MgHg2Te3 in Cc was studied in DFT (r2SCAN), where its max. principal κL (300 K, BTE, r2SCAN) equals 0.62 W/(m·K).